We ran r2SCAN on an In atom (bonded to 5 O; 2.90 Å from the defect) at interstitial H (charge -1; as a hydroxyl; nearest metals Ga at 2.5 Å, In at 2.5 Å, In at 2.9 Å, In at 2.9 Å and Ga at 2.9 Å) in amorphous In-Ga mixed oxide with a molar In-to-Ga ratio of 2:1 (remark: not checked against measurements; a learned potential made the glass; metals trap two of the electrons, and in HSE06 such forms are almost never as stable as charge +1; includes a lasting rearrangement of the glass; without the cell's charged background, about 0.2 eV higher per unit of positive charge; with the core hole its sign may differ) and found that its initial-state contribution to the In 1s binding energy shift from the average over In atoms in the defect-free film is 0.03 eV and its initial-state indium 1s core-electron binding energy minus that of the same atom without the defect is 0.02 eV.

When an In atom (bonded to 5 O and 1 H; to 4 O without the defect; 1.86 Å from the defect) at interstitial H (charge -1; as H on metal; nearest metals Ga at 1.8 Å, In at 1.9 Å, In at 3.0 Å, In at 3.6 Å and In at 3.7 Å) in amorphous In-Ga mixed oxide with a molar In-to-Ga ratio of 1:1 is calculated with r2SCAN (remark: not checked against measurements; a learned potential made the glass; usually not the lowest form at this charge; includes a lasting rearrangement of the glass; without the cell's charged background, about 0.2 eV higher per unit of positive charge; with the core hole its sign may differ), the initial-state contribution to the In 1s binding energy shift from the average over In atoms in the defect-free film is -0.08 eV and the initial-state indium 1s core-electron binding energy minus that of the same atom without the defect is -0.14 eV.

When an In atom (neighbours O at 2.11, 2.12, 2.15 and 2.15 Å; H at 1.88 Å; nearest metal In at 3.19 Å; 1.88 Å from the defect) at interstitial H (charge -1; as H on metal; nearest metals In at 1.9 Å, In at 2.0 Å, In at 2.6 Å, In at 3.2 Å and In at 3.5 Å) in amorphous In-Zn mixed oxide with a molar In-to-Zn ratio of 1:1 is calculated with r2SCAN (remark: not checked against measurements; a learned potential made the glass; usually not the lowest form at this charge; without the cell's charged background, about 0.2 eV higher per unit of positive charge; with the core hole its sign may differ), the initial-state contribution to the In 1s binding energy shift from the average over In atoms in the defect-free film is 0.05 eV and the initial-state indium 1s core-electron binding energy minus that of the same atom without the defect is -0.36 eV.

When an In atom (bonded to 6 O; 3.14 Å from the defect) at an O vacancy holding one H (charge +1; as H on metal; the missing O was bonded to 2 In and 2 Zn; nearest metals Zn at 1.8 Å, In at 2.0 Å, In at 2.5 Å, Zn at 2.7 Å and In at 3.5 Å) in amorphous InGaZnO_x (In/Ga/Zn molar ratio 2/1/3) is calculated with r2SCAN (remark: not checked against measurements; a learned potential made the glass; without the cell's charged background, about 0.2 eV higher per unit of positive charge; with the core hole its sign may differ), the initial-state contribution to the In 1s binding energy shift from the average over In atoms in the defect-free film is -0.15 eV and the initial-state indium 1s core-electron binding energy minus that of the same atom without the defect is 0.07 eV.

When an In atom (bonded to 5 O; to 6 O without the defect; 2.23 Å from the defect) at an O vacancy (charge +2; the missing O was bonded to 3 In and 1 Zn; nearest metals In at 2.0 Å, Zn at 2.2 Å, In at 2.2 Å, In at 2.9 Å and Zn at 3.1 Å) in amorphous InGaZnO_x (In/Ga/Zn molar ratio 10/1/1) is calculated with r2SCAN (remark: not checked against measurements; a learned potential made the glass; includes a lasting rearrangement of the glass; without the cell's charged background, about 0.2 eV higher per unit of positive charge; with the core hole its sign may differ), the initial-state contribution to the In 1s binding energy shift from the average over In atoms in the defect-free film is 0.35 eV and the initial-state indium 1s core-electron binding energy minus that of the same atom without the defect is 0.46 eV.

When an In atom (bonded to 6 O; 2.26 Å from the defect) at an O vacancy holding one H (charge -1; as H on metal; the missing O was bonded to 1 In, 2 Ga and 1 Zn; nearest metals Ga at 1.7 Å, Zn at 2.1 Å, In at 2.3 Å, Ga at 2.6 Å and Ga at 3.4 Å) in amorphous In-Ga-Zn oxide (In:Ga:Zn = 1:4:1) is calculated with r2SCAN (remark: not checked against measurements; a learned potential made the glass; metals trap two of the electrons, and in HSE06 such forms are almost never as stable as charge +1; includes a lasting rearrangement of the glass; without the cell's charged background, about 0.2 eV higher per unit of positive charge; with the core hole its sign may differ), the initial-state contribution to the In 1s binding energy shift from the average over In atoms in the defect-free film is 0.53 eV and the initial-state indium 1s core-electron binding energy minus that of the same atom without the defect is 0.10 eV.

When an In atom (bonded to 5 O; 2.93 Å from the defect) at an O vacancy with one H 4.3 Å away (charge +1; as H on metal; the missing O was bonded to 1 In and 2 Ga; the metals nearest to the vacant site are Ga at 1.9 Å, In at 2.0 Å, Ga at 2.3 Å, In at 2.9 Å and Ga at 3.5 Å) in amorphous In-Ga mixed oxide with a molar In-to-Ga ratio of 1:2 is calculated with r2SCAN (remark: not checked against measurements; a learned potential made the glass; without the cell's charged background, about 0.2 eV higher per unit of positive charge; with the core hole its sign may differ), the initial-state contribution to the In 1s binding energy shift from the average over In atoms in the defect-free film is 0.47 eV and the initial-state indium 1s core-electron binding energy minus that of the same atom without the defect is 0.32 eV.

We ran r2SCAN on an In atom (bonded to 6 O; 2.92 Å from the defect) at interstitial H (charge +1; as a hydroxyl; nearest metals Zn at 2.4 Å, Zn at 2.4 Å, In at 2.6 Å, Ga at 2.7 Å and In at 2.9 Å) in amorphous InGaZnO_x (In/Ga/Zn molar ratio 5/1/6) (remark: not checked against measurements; a learned potential made the glass; without the cell's charged background, about 0.2 eV higher per unit of positive charge; with the core hole its sign may differ) and found that its initial-state contribution to the In 1s binding energy shift from the average over In atoms in the defect-free film is 0.31 eV and its initial-state indium 1s core-electron binding energy minus that of the same atom without the defect is 0.12 eV.